At the HSE06 hybrid DFT level, La3FeAu [C2/m, no. 12] shows a calculated band gap of 0.00 eV. According to HSE06 hybrid DFT, the (10-10) surface of Mg3Ir2PtIn3 [P-62m] (6.6 Å film) (remark: doubtful) has an average DOS within approximately ±0.2 eV of the Fermi level of 0.438 states/eV per atom. According to HSE12s, a neutral oxygen vacancy in ZnMnAsO [P4mm, no. 99] (32-atom cell) has a total spin magnetic moment of the cell of 0.000 μ_B and a max. atomic spin moment m_s of 4.145 μ_B. At the r2SCAN meta-GGA level, a (0001) slab of VIr3 [P63/mmc, no. 194] (8.6 Å film) shows a vacuum work function of 5.47 eV. At the r2SCAN meta-GGA level, a (001) slab of ScAu2Si [Cmcm, no. 63] (10.4 Å film) shows a surface energy of 1.50 J/m2. At the r2SCAN+D3(BJ) level, SnZnTe2 [P63mc, no. 186] shows a volume of 33.1 Å3/atom. According to N12, a neutral barium vacancy in Ba2MgCu2 [P4/mbm, no. 127] (40-atom cell, from the pure elements) (remark: doubtful: it includes the strain energy of another functional's geometry) has a defect formation enthalpy ΔH_f of 2.32 eV. According to HSE06 hybrid DFT, a neutral ruthenium vacancy (next to 4 Pt and 8 Ru) in Ru5Pt3 [Cmm2, no. 35] (32-atom cell, Ru-rich) (remark: doubtful: it includes the strain energy of another functional's geometry) has a defect formation enthalpy ΔH_f of 1.55 eV.